DFT results

Task: estimate the r2SCAN+rVV10 result for a Ti-on-Cr substitution (site 2 of 2) in rhombohedral Cr2AlC (chromium aluminum carbide) (R3m, #160) (1/14 substitution).
Answer: ΔE_sub -1.40 eV

Q: What does r2SCAN-L give for a Br-on-Te substitution in trigonal Pd6SnTe2 (palladium tin telluride) (P31m, #157) (1/12 substitution) (remark: doubtful: it includes the strain energy of another functional's geometry)?
A: The ΔE_sub is 0.67 eV.

Q: What does hybrid DFT (HSE06) give for a Ta-on-Ti substitution in A15 Ti3Au (1/24 substitution)?
A: The ΔE_sub is 0.20 eV.

Task: estimate the SevenNet-0 (machine-learned potential) result for a Zn-on-In substitution (next to 3 Pd, 2 Pt and 6 Ti) in hexagonal Ti-Pt-Pd-In compound Ti2PtPdIn2 (P-6m2, #187) (1/12 substitution).
Answer: ΔE_sub -0.21 eV

Q: What does DFT (LDA) give for a P-on-Se substitution (site 6 of 6) in monoclinic ordered W0.25Mo0.75Se1.5Te0.5 (Cm, #8) (1/12 substitution) (remark: doubtful: it includes the strain energy of another functional's geometry)?
A: The ΔE_sub is 1.08 eV.

Task: estimate the DFT-PBEsol result for a Cu-on-Ni substitution (next to 4 Fe, 4 Mn and 4 Ni) in tetragonal Mn-Fe-Ni compound Mn2Fe3Ni3 (P4mm, #99) (1/12 substitution) (remark: doubtful).
Answer: ΔE_sub 0.43 eV

Q: What does SevenNet-0+D3(BJ) (machine-learned potential) give for a Ca-on-Sc substitution in tetragonal Ba2ScAgO4 (barium scandium silver oxide) (P4/mmm, #123) (1/4 substitution)?
A: The ΔE_sub is 3.97 eV.

Q: What does DFT (r2SCAN) give for a Si-on-Al substitution (site 2 of 2) in defect chalcopyrite CdAl2S4 (1/10 substitution)?
A: The ΔE_sub is 3.47 eV.

Task: estimate the DFT (LDA) result for Ti substituting for Sn (site 1 of 2) in SnS2 (R-3m) (1 in 12).
Answer: ΔE_sub -2.23 eV

Q: What does MACE-MPA-0 (machine-learned potential) give for Bi substituting for Hf (site 3 of 3) in Hf5N2 (P-1) (1 in 20)?
A: The ΔE_sub is 3.57 eV.

Q: What does vdW-DF-cx give for As substituting for In in wurtzite InN (P63mc) (1 in 24) (remark: doubtful: it includes the strain energy of another functional's geometry)?
A: The ΔE_sub is 1.58 eV.

Q: What does DFT (r2SCAN) give for Sb substituting for S (site 3 of 3) in Pb6S5Se (Pmmm) (1 in 10)?
A: The ΔE_sub is 2.20 eV.